compound  system  method  remark  result
T-phase (P42/nmc) ZrO$_{2}$ (101) film with 8 layers of metal ions and vacuum on both sides  hkl relative to a 3.6 Å × 3.6 Å × 5.2 Å cell, unpassivated  r2SCAN+rVV10  not checked against measurements  cation Bader charge averaged over cation layer 1 on both sides (layer 1 = outermost) 2.67 e; cation Bader charge averaged over cation layer 2 on both sides (layer 1 = outermost) 2.69 e; cation Bader charge averaged over cation layer 3 on both sides (layer 1 = outermost) 2.69 e; cation Bader charge averaged over cation layer 4 on both sides (layer 1 = outermost) 2.69 e
2-cation-layer free-standing (0001) slab of hexagonal wurtzite AlN (P63mc)  3 each of F⁻ and H⁺ adsorbed on the positive and negative surfaces, respectively, per 2×2 cell of 33 Å²  r2SCAN+rVV10  not checked against measurements  mean cation Bader charge Q$_{B}$ in cation layer 1 from the positively polarised surface 2.44 e; mean cation Bader charge Q$_{B}$ in cation layer 2 from the positively polarised surface 2.41 e
isolated slab of 6 cation layers cut parallel to the (001) plane of β-Ga$_{2}$O$_{3}$ (space group C2/m)  indexed on a 12.2 × 3.0 × 5.8 Å cell, 2×1 cell, with 2 × (O replaced by NH) on each face per 37 Å² cell  r2SCAN+rVV10  not checked against measurements  cation Bader charge averaged over cation layer 1 on both sides (layer 1 = outermost) 1.81 e; cation Bader charge averaged over cation layer 2 on both sides (layer 1 = outermost) 1.94 e; cation Bader charge averaged over cation layer 3 on both sides (layer 1 = outermost) 1.95 e
unsupported 7-cation-layer (101) slab cleaved from ferroelectric o-HfO$_{2}$ (Pca21)  polar c axis, bare surfaces  r2SCAN+rVV10  not checked against measurements; it may have no barrier to the lower form; only metastable  mean cation Bader charge Q$_{B}$ in cation layer 1 from the positively polarised surface 2.57 e; mean cation Bader charge Q$_{B}$ in cation layer 2 from the positively polarised surface 2.64 e; mean cation Bader charge Q$_{B}$ in cation layer 3 from the positively polarised surface 2.66 e; mean cation Bader charge Q$_{B}$ in cation layer 4 from the positively polarised surface 2.66 e; mean cation Bader charge Q$_{B}$ in cation layer 5 from the positively polarised surface 2.67 e; mean cation Bader charge Q$_{B}$ in cation layer 6 from the positively polarised surface 2.64 e
free-standing rs-MgO(100) (bulk space group Fm-3m, thickness of 8 cation layers)  1:1 replacement of oxygen by NH, 2 per side in a 35 Å² (2×2) cell  r2SCAN+rVV10  not checked against measurements  cation Bader charge averaged over cation layer 1 on both sides (layer 1 = outermost) 1.65 e; cation Bader charge averaged over cation layer 2 on both sides (layer 1 = outermost) 1.67 e; cation Bader charge averaged over cation layer 3 on both sides (layer 1 = outermost) 1.67 e; cation Bader charge averaged over cation layer 4 on both sides (layer 1 = outermost) 1.67 e
freestanding anatase-phase (I41/amd) TiO$_{2}$ nanosheet with (112) faces and 6 cation layers  1 O replaced by 2 F apiece on each surface per 29 Å² cell  r2SCAN+rVV10  not checked against measurements  cation Bader charge averaged over cation layer 1 on both sides (layer 1 = outermost) 2.33 e; cation Bader charge averaged over cation layer 2 on both sides (layer 1 = outermost) 2.35 e; cation Bader charge averaged over cation layer 3 on both sides (layer 1 = outermost) 2.36 e
8-cation-layer rutile (P42/mnm) SnO$_{2}$(100) slab in vacuum  bare surfaces  r2SCAN+rVV10  not checked against measurements  cation Bader charge averaged over cation layer 1 on both sides (layer 1 = outermost) 2.45 e; cation Bader charge averaged over cation layer 2 on both sides (layer 1 = outermost) 2.59 e; cation Bader charge averaged over cation layer 3 on both sides (layer 1 = outermost) 2.60 e; cation Bader charge averaged over cation layer 4 on both sides (layer 1 = outermost) 2.60 e
freestanding (001)-oriented monoclinic Hf$_{0.5}$Zr$_{0.5}$O$_{2}$ (P21/c) thin film with a thickness of 8 cation layers  alternating Hf/Zr layers, coverage of 2 H$_{2}$O per 27 Å² surface cell on each side  r2SCAN+rVV10  not checked against measurements; sensitive to the arrangement of H  average cation Bader charge in cation layer 1 (counted from the surface with the higher vacuum level) 2.66 e; average cation Bader charge in cation layer 2 (counted from the surface with the higher vacuum level) 2.66 e; average cation Bader charge in cation layer 3 (counted from the surface with the higher vacuum level) 2.66 e; average cation Bader charge in cation layer 4 (counted from the surface with the higher vacuum level) 2.66 e; average cation Bader charge in cation layer 5 (counted from the surface with the higher vacuum level) 2.66 e; average cation Bader charge in cation layer 6 (counted from the surface with the higher vacuum level) 2.66 e
a free-standing (11-20) film of 6 cation layers cut from α (corundum, R-3c) Al2O3  indexed on a 4.8 × 4.8 × 13.0 Å cell, with 2 NH3 taken up on each face per 36 Å² cell  r2SCAN+rVV10  not checked against measurements  cation Bader charge averaged over cation layer 1 on both sides (layer 1 = outermost) 2.50 e; cation Bader charge averaged over cation layer 2 on both sides (layer 1 = outermost) 2.52 e; cation Bader charge averaged over cation layer 3 on both sides (layer 1 = outermost) 2.52 e